Crystal; Symmetry; Method; Result
MgAl38SiSb40; P-42m; r2SCAN+rVV10; E_form -0.21 eV atom⁻¹
PdIr3O8; Cmmm; DFT-r2SCAN; "maximum local magnetic moment 0.25 Bohr magnetons; net magnetization 0.00 T; absolute spin polarisation at the Fermi level 0.00 %; magnetic energy difference ΔE = E_other − EFM (lowest-energy other order) -7 meV per magnetic atom"
Li2HgSiSe4; Pmn21; r2SCAN+rVV10; incompressibility 38 GPa
Sn3Sb4; R-3m; vdW-DF3-opt2; total magnetic moment per atom 0.00 μ_B/atom
CsSm5Te8; C2/m; r2SCAN+rVV10; E_form -1.67 eV atom⁻¹
Ta10Sb5As2Te; Pm; r2SCAN+rVV10; E_form -0.32 eV atom⁻¹
Co5Pt; Cmmm; DFT-r2SCAN; volume per atom 11.7 Å³ per atom
Ti7MoN8; R3m; isotropic Eliashberg theory in r2SCAN; superconducting critical temperature Tc from the isotropic Eliashberg equations 12.1 K
pyrochlore Sc2Si2O7; Fd-3m; r2SCAN0; calculated VBM–CBM gap 6.85 eV
TaBeB; P-6m2; DFT-r2SCAN; "ρ_calc 11.26 g/cm^3; formation energy with respect to competing phases -82 meV/atom; E_coh 6.71 eV atom⁻¹; electronic DOS g(EF) 0.06 per eV per atom"
Ti4Re4H; P4/mmm; DFT-r2SCAN; volume per atom 13.6 Å³ per atom
ordered Ge0.25Si0.75; I-42d; DFT-r2SCAN; "Debye average elastic wave velocity (vm) 5.05 km/s; max. P-wave velocity VP over all directions 7.90 km/s; lowest elastic wave velocity along any direction 4.02 km/s; acoustic impedance Z (polycrystal) 23.7 MRayl; Cahill minimum thermal conductivity κ_min at 300 K 1.03 W/m-K"
LuNbO4; I41/amd; DFT-HSE06; volume per atom 14.1 Å³ per atom
(1 3 0) TaMo8Fe surface; P4/m; DFT-r2SCAN; surface energy σ 3.33 J/m²
ScHfN2; P63/mmc; DFT-r2SCAN; incompressibility 243 GPa
Y2Ir3Cu; R-3m; DFT-r2SCAN; "ρ_calc 13.04 g/cm^3; formation energy with respect to competing phases 18 meV/atom; E_coh 6.29 eV atom⁻¹; electronic DOS g(EF) 0.71 per eV per atom"